Calculated properties

## Sc2Mn3Si4 [P21/c]
r²SCAN results
elastic constant (C46): -5.8 GPa

## Mg2MnWO6 [R3]
r²SCAN+U results
elastic constant (C11): 267 GPa
elastic constant (C12): 116 GPa
elastic constant (C13): 81.8 GPa
elastic constant (C33): 243 GPa
elastic constant (C44): 58.5 GPa
elastic constant (C14): 17.1 GPa

## La12Si5Bi [Immm]
r²SCAN results
elastic constant (C44): 18.4 GPa
elastic constant (C55): 20.6 GPa
elastic constant (C66): 22.4 GPa

## SrPt5Si2 [Immm]
r²SCAN results
elastic constant (C11): 229 GPa
elastic constant (C12): 119 GPa
elastic constant (C13): 119 GPa
elastic constant (C22): 349 GPa
elastic constant (C23): 115 GPa
elastic constant (C33): 207 GPa

## tetragonal Ru3MnV2 [P4/mmm, no. 123]
r²SCAN results
elastic constant (C11): 398 GPa
elastic constant (C12): 165 GPa
elastic constant (C13): 150 GPa
elastic constant (C33): 302 GPa
elastic constant (C44): 111 GPa
elastic constant (C66): 127 GPa

## hexagonal AlPdNiHf [P63mc, no. 186]
r²SCAN results
elastic constant (C11): 258 GPa
elastic constant (C12): 128 GPa
elastic constant (C13): 116 GPa
elastic constant (C33): 261 GPa
elastic constant (C44): 56.6 GPa

## orthorhombic SnGa3Ba2 [Fmmm, no. 69]
r²SCAN results
elastic constant (C44): 26.7 GPa
elastic constant (C55): 40.2 GPa
elastic constant (C66): 28.5 GPa

## cubic AuScGe [F-43m, no. 216]
r²SCAN results
elastic constant (C11): 147 GPa
elastic constant (C12): 88.7 GPa
elastic constant (C44): 62.2 GPa

## rhombohedral Zn3Ca4Ge [R-3m, no. 166]
r²SCAN results
elastic constant (C11): 80.4 GPa
elastic constant (C12): 25.9 GPa
elastic constant (C13): 15.3 GPa
elastic constant (C33): 86.8 GPa
elastic constant (C44): 20.8 GPa
elastic constant (C14): -10.8 GPa

## triclinic AlAg9S6 [P1, no. 1]
r²SCAN results
elastic constant (C11): 79.3 GPa
elastic constant (C12): 56.9 GPa
elastic constant (C13): 52.2 GPa
elastic constant (C22): 92.2 GPa
elastic constant (C23): 52.2 GPa
elastic constant (C33): 82.1 GPa

## orthorhombic MoGd3O7 [P212121, no. 19]
r²SCAN+U results
elastic constant (C44): 101 GPa
elastic constant (C55): 76.5 GPa
elastic constant (C66): 62.0 GPa

## Bi4V2O11 [P-1]
r²SCAN results
elastic constant (C44): 48.6 GPa
elastic constant (C55): 36.5 GPa
elastic constant (C66): 38.1 GPa
elastic constant (C14): -5.6 GPa
elastic constant (C15): -4.0 GPa
elastic constant (C16): -16.1 GPa